Calculations on Ru(Me-amd) adsorbed on Ru(10-15) (Me-amd: N,N'-dimethylacetamidinate) with optB88-vdW//rev-vdW-DF2 (remark: the same calculation in rev-vdW-DF2 missed its lab check) yield a formation energy relative to Ru(s), CH4(g), NH3(g) and H2(g) of 2.37 eV.